DFT results

Compound & Space group & Functional & Remark & Formation energy [eV/atom] \\
\hline
SnSSe & P-3m1 & PET-MAD-S 1.6 (machine-learned potential) & doubtful: it includes the strain energy of another functional's geometry & -0.45 \\
monoclinic SrCa$_{4}$CdS$_{6}$ & C2/m, No. 12 & SCAN & doubtful: it includes the strain energy of another functional's geometry & -2.17 \\
tetragonal NaK$_{2}$Cl$_{3}$ & I4/mmm, No. 139 & DFT (LDA) & - & -2.05 \\
rhombohedral Ge$_{5}$SSe$_{3}$Te & R3m, No. 160 & DFT (r2SCAN) & - & -0.13 \\
TaSiAs & P4/nmm & DFT (PBEsol) & - & -0.59 \\
orthorhombic NbCrMo & Imma, No. 74 & OFR2 & - & 0.08 \\
monoclinic CsAuZnTeSe & C2/m, No. 12 & PET-MAD-S 1.6 (machine-learned potential) & - & -0.80 \\
Ti4Rh & R-3m & optB86b-vdW & - & -0.38 \\